Cs2ReI6 [Fm-3m] was studied in r²SCAN+rVV10, where its electron effective mass in the lightest direction equals 1.26 m_e, its largest principal value of the conduction-band effective mass tensor equals 1.26 m_e, its electron DOS mass equals 1.88 m_e, its CB to CB+1 separation ΔE at the CBM k-point equals 0.32 eV, its smallest vertical gap to the next band up among states near the conduction band edge equals 0.17 eV and its magnitude of the exchange splitting of the conduction band edge equals 0.00 eV.

Sn2InI5 [#140] was studied in DFT (r2SCAN), where its electron effective mass in the lightest direction equals 0.21 m_e, its electron DOS mass equals 0.97 m_e, its CB to CB+1 separation ΔE at the CBM k-point equals 1.11 eV, its smallest vertical gap to the next band up among states near the conduction band edge equals 0.60 eV, its smallest principal effective mass of holes equals 0.83 m_e and its effective hole mass mh* along the direction of largest mass equals 1.05 m_e.

BiLi2SeBr3 [#160] was studied in DFT (r2SCAN), where its electron effective mass in the lightest direction equals 0.25 m_e, its largest principal value of the conduction-band effective mass tensor equals 9.52 m_e, its electron DOS mass equals 0.61 m_e, its CB to CB+1 separation ΔE at the CBM k-point equals 1.25 eV, its smallest vertical gap to the next band up among states near the conduction band edge equals 1.14 eV and its smallest principal effective mass of holes equals 1.89 m_e.

Within DFT (r2SCAN), Cu2BaO2 [#12] is found to have an electron effective mass in the lightest direction of 0.14 m_e, a largest principal value of the conduction-band effective mass tensor of 1.01 m_e, an electron DOS mass of 0.31 m_e, a CB to CB+1 separation ΔE at the CBM k-point of 1.58 eV, a smallest vertical gap to the next band up among states near the conduction band edge of 1.49 eV and a smallest principal effective mass of holes of 0.23 m_e.

NbPdBiO5 [#6] was studied in r²SCAN+rVV10, where its electron effective mass in the lightest direction equals 0.23 m_e, its largest principal value of the conduction-band effective mass tensor equals 11.44 m_e, its electron DOS mass equals 1.86 m_e, its CB to CB+1 separation ΔE at the CBM k-point equals 1.56 eV, its smallest vertical gap to the next band up among states near the conduction band edge equals 0.68 eV and its smallest principal effective mass of holes equals 0.68 m_e.

RaCd2As2 [I4/mmm] was studied in DFT (r2SCAN), where its electron effective mass in the lightest direction equals 0.17 m_e, its largest principal value of the conduction-band effective mass tensor equals 0.24 m_e, its electron DOS mass equals 0.22 m_e, its CB to CB+1 separation ΔE at the CBM k-point equals 0.46 eV, its smallest vertical gap to the next band up among states near the conduction band edge equals 0.37 eV and its smallest principal effective mass of holes equals 0.08 m_e.

Within a calculation of effective masses (r²SCAN on HSE06+D3's structure, without spin-orbit coupling), ZrICl [#160] is found to have an electron effective mass in the lightest direction of 0.70 m_e, a largest principal value of the conduction-band effective mass tensor of 0.70 m_e, an electron DOS mass of 2.26 m_e, a CB to CB+1 separation ΔE at the CBM k-point of 1.23 eV, a smallest vertical gap to the next band up among states near the conduction band edge of 0.79 eV and an average hole effective mass of 0.75 m_e.

Within r²SCAN+rVV10, Al2BaTe4 [#97] is found to have an electron effective mass in the lightest direction of 0.31 m_e, a largest principal value of the conduction-band effective mass tensor of 0.34 m_e, an electron DOS mass of 0.32 m_e, a CB to CB+1 separation ΔE at the CBM k-point of 1.33 eV, a smallest vertical gap to the next band up among states near the conduction band edge of 1.25 eV and a smallest principal effective mass of holes of 0.43 m_e.

Cd2BaAs2 [#164] was studied in DFT (r2SCAN), where its electron effective mass in the lightest direction equals 0.10 m_e, its largest principal value of the conduction-band effective mass tensor equals 0.59 m_e, its electron DOS mass equals 0.22 m_e, its CB to CB+1 separation ΔE at the CBM k-point equals 0.03 eV, its smallest vertical gap to the next band up among states near the conduction band edge equals 0.01 eV and its smallest principal effective mass of holes equals 0.10 m_e.

ordered K0.5Li0.5InSb [#156] was studied in DFT (r2SCAN), where its electron effective mass in the lightest direction equals 0.06 m_e, its largest principal value of the conduction-band effective mass tensor equals 0.10 m_e, its electron DOS mass equals 0.07 m_e, its CB to CB+1 separation ΔE at the CBM k-point equals 0.86 eV, its smallest vertical gap to the next band up among states near the conduction band edge equals 0.73 eV and its smallest principal effective mass of holes equals 0.12 m_e.

In2TeSe2 [#156] was studied in DFT (r2SCAN), where its electron effective mass in the lightest direction equals 0.14 m_e, its largest principal value of the conduction-band effective mass tensor equals 0.15 m_e, its electron DOS mass equals 0.14 m_e, its CB to CB+1 separation ΔE at the CBM k-point equals 1.71 eV, its smallest vertical gap to the next band up among states near the conduction band edge equals 1.59 eV and its smallest principal effective mass of holes equals 0.99 m_e.

Ga2CuSi2As5 [#5] was studied in DFT (r2SCAN), where its electron effective mass in the lightest direction equals 0.14 m_e, its largest principal value of the conduction-band effective mass tensor equals 0.27 m_e, its electron DOS mass equals 0.72 m_e, its CB to CB+1 separation ΔE at the CBM k-point equals 1.21 eV, its smallest vertical gap to the next band up among states near the conduction band edge equals 0.42 eV and its magnitude of the exchange splitting of the conduction band edge equals 0.00 eV.

ThCuLiI6 [#143] was studied in DFT (r2SCAN), where its electron effective mass in the lightest direction equals 1.70 m_e, its largest principal value of the conduction-band effective mass tensor equals 6.11 m_e, its electron DOS mass equals 4.16 m_e, its CB to CB+1 separation ΔE at the CBM k-point equals 0.21 eV, its smallest vertical gap to the next band up among states near the conduction band edge equals 0.12 eV and its smallest principal effective mass of holes equals 1.44 m_e.

Within DFT (PBEsol), Zn4KAsP2 [#166] is found to have an electron effective mass in the lightest direction of 0.22 m_e, a largest principal value of the conduction-band effective mass tensor of 1.26 m_e, an electron DOS mass of 2.36 m_e, a CB to CB+1 separation ΔE at the CBM k-point of 0.96 eV, a smallest vertical gap to the next band up among states near the conduction band edge of 0.53 eV and a smallest principal effective mass of holes of 0.35 m_e.

Within DFT (r2SCAN), InScSi2Te6 [#146] is found to have an electron effective mass in the lightest direction of 0.32 m_e, an electron DOS mass of 2.27 m_e, a CB to CB+1 separation ΔE at the CBM k-point of 0.54 eV, a smallest vertical gap to the next band up among states near the conduction band edge of 0.47 eV, a smallest principal effective mass of holes of 0.91 m_e and an effective hole mass mh* along the direction of largest mass of 4.00 m_e.

Mg2AsI [P63mc] was studied in DFT (r2SCAN), where its electron effective mass in the lightest direction equals 0.353 m_e, its largest principal value of the conduction-band effective mass tensor equals 1.799 m_e, its electron DOS mass equals 2.085 m_e, its CB to CB+1 separation ΔE at the CBM k-point equals 0.06 eV, its smallest principal effective mass of holes equals 0.923 m_e and its effective hole mass mh* along the direction of largest mass equals 10.127 m_e.

Within DFT (r2SCAN), MgTiN2 [R-3m] is found to have an electron effective mass in the lightest direction of 0.45 m_e, a largest principal value of the conduction-band effective mass tensor of 0.58 m_e, an electron DOS mass of 1.30 m_e, a CB to CB+1 separation ΔE at the CBM k-point of 2.46 eV, a smallest vertical gap to the next band up among states near the conduction band edge of 2.33 eV and a smallest principal effective mass of holes of 0.35 m_e.

InAsO4 [Cmcm] was studied in DFT (PBE), where its electron effective mass in the lightest direction equals 0.26 m_e, its largest principal value of the conduction-band effective mass tensor equals 0.34 m_e, its electron DOS mass equals 0.29 m_e, its CB to CB+1 separation ΔE at the CBM k-point equals 3.09 eV, its smallest vertical gap to the next band up among states near the conduction band edge equals 2.89 eV and its smallest principal effective mass of holes equals 1.06 m_e.

Within DFT (r2SCAN), Hg2GeSe2S2 [#4] is found to have an electron effective mass in the lightest direction of 0.15 m_e, a largest principal value of the conduction-band effective mass tensor of 0.16 m_e, an electron DOS mass of 0.15 m_e, a CB to CB+1 separation ΔE at the CBM k-point of 1.39 eV, a smallest vertical gap to the next band up among states near the conduction band edge of 1.27 eV and a smallest principal effective mass of holes of 0.62 m_e.

LiSn(CN2)N [R3m] was studied in DFT (r2SCAN), where its electron effective mass in the lightest direction equals 0.26 m_e, its largest principal value of the conduction-band effective mass tensor equals 1.52 m_e, its electron DOS mass equals 0.46 m_e, its CB to CB+1 separation ΔE at the CBM k-point equals 1.87 eV, its smallest vertical gap to the next band up among states near the conduction band edge equals 1.83 eV and its magnitude of the exchange splitting of the conduction band edge equals 0.00 eV.

Hg2LiS2I [#36] was studied in DFT (r2SCAN), where its electron effective mass in the lightest direction equals 0.19 m_e, its largest principal value of the conduction-band effective mass tensor equals 0.353 m_e, its electron DOS mass equals 0.249 m_e, its CB to CB+1 separation ΔE at the CBM k-point equals 1.62 eV, its smallest principal effective mass of holes equals 0.248 m_e and its effective hole mass mh* along the direction of largest mass equals 2.412 m_e.

Within DFT (r2SCAN), LiTlSe [Pnma] is found to have an electron effective mass in the lightest direction of 0.32 m_e, a largest principal value of the conduction-band effective mass tensor of 0.47 m_e, an electron DOS mass of 0.95 m_e, a CB to CB+1 separation ΔE at the CBM k-point of 0.01 eV, a smallest vertical gap to the next band up among states near the conduction band edge of 0.00 eV and a magnitude of the exchange splitting of the conduction band edge of 0.00 eV.

Within DFT (r2SCAN), ThBa2PoO6 [#14] is found to have an electron effective mass in the lightest direction of 0.65 m_e, a largest principal value of the conduction-band effective mass tensor of 0.93 m_e, an electron DOS mass of 0.71 m_e, a CB to CB+1 separation ΔE at the CBM k-point of 0.34 eV, a smallest vertical gap to the next band up among states near the conduction band edge of 0.28 eV and a magnitude of the exchange splitting of the conduction band edge of 0.00 eV.

HoNaS2 [#166] was studied in r²SCAN+rVV10, where its electron effective mass in the lightest direction equals 0.46 m_e, its largest principal value of the conduction-band effective mass tensor equals 0.67 m_e, its electron DOS mass equals 1.32 m_e, its CB to CB+1 separation ΔE at the CBM k-point equals 3.25 eV, its smallest vertical gap to the next band up among states near the conduction band edge equals 2.89 eV and its smallest principal effective mass of holes equals 0.77 m_e.

Within DFT (r2SCAN), BeMgSe2 [#122] is found to have an electron effective mass in the lightest direction of 0.36 m_e, a largest principal value of the conduction-band effective mass tensor of 0.49 m_e, an electron DOS mass of 0.39 m_e, a CB to CB+1 separation ΔE at the CBM k-point of 0.52 eV, a smallest vertical gap to the next band up among states near the conduction band edge of 0.52 eV and a smallest principal effective mass of holes of 0.82 m_e.

Within DFT (r2SCAN), LuSI [#59] is found to have an electron effective mass in the lightest direction of 0.69 m_e, a largest principal value of the conduction-band effective mass tensor of 3.43 m_e, an electron DOS mass of 1.87 m_e, a CB to CB+1 separation ΔE at the CBM k-point of 0.43 eV, a smallest vertical gap to the next band up among states near the conduction band edge of 0.00 eV and a smallest principal effective mass of holes of 0.27 m_e.

hexagonal La2O2S [P-3m1] was studied in DFT (r2SCAN), where its electron effective mass in the lightest direction equals 1.14 m_e, its largest principal value of the conduction-band effective mass tensor equals 1.16 m_e, its electron DOS mass equals 1.75 m_e, its CB to CB+1 separation ΔE at the CBM k-point equals 1.45 eV, its smallest vertical gap to the next band up among states near the conduction band edge equals 1.18 eV and its smallest principal effective mass of holes equals 1.50 m_e.

YKS2 [#166] was studied in DFT (PBE), where its electron effective mass in the lightest direction equals 0.548 m_e, its largest principal value of the conduction-band effective mass tensor equals 0.82 m_e, its electron DOS mass equals 1.555 m_e, its CB to CB+1 separation ΔE at the CBM k-point equals 2.60 eV, its smallest principal effective mass of holes equals 0.645 m_e and its effective hole mass mh* along the direction of largest mass equals 4.427 m_e.

Within r²SCAN+rVV10, AgSmSe2 [#156] is found to have an electron effective mass in the lightest direction of 0.66 m_e, a largest principal value of the conduction-band effective mass tensor of 2.22 m_e, an electron DOS mass of 2.46 m_e, a CB to CB+1 separation ΔE at the CBM k-point of 1.96 eV, a smallest vertical gap to the next band up among states near the conduction band edge of 0.68 eV and a smallest principal effective mass of holes of 0.68 m_e.

silver iodide [#63] was studied in DFT (r2SCAN), where its electron effective mass in the lightest direction equals 0.20 m_e, its largest principal value of the conduction-band effective mass tensor equals 0.31 m_e, its electron DOS mass equals 0.23 m_e, its CB to CB+1 separation ΔE at the CBM k-point equals 1.10 eV, its smallest vertical gap to the next band up among states near the conduction band edge equals 1.02 eV and its smallest principal effective mass of holes equals 0.24 m_e. In the lab, AgI (phase not stated) shows an electron mass of 0.53 m_e (weighted average over directions).

Within r²SCAN+D3, BiICl2 [Pnma] is found to have an electron effective mass in the lightest direction of 0.27 m_e, a largest principal value of the conduction-band effective mass tensor of 3.79 m_e, an electron DOS mass of 2.08 m_e, a CB to CB+1 separation ΔE at the CBM k-point of 0.02 eV, a smallest vertical gap to the next band up among states near the conduction band edge of 0.00 eV and a smallest principal effective mass of holes of 1.40 m_e.

Within DFT (PBE), TaCu3Se3S [#160] is found to have an electron effective mass in the lightest direction of 1.15 m_e, a largest principal value of the conduction-band effective mass tensor of 1.32 m_e, an electron DOS mass of 3.13 m_e, a CB to CB+1 separation ΔE at the CBM k-point of 0.60 eV, a smallest vertical gap to the next band up among states near the conduction band edge of 0.36 eV and a smallest principal effective mass of holes of 0.90 m_e.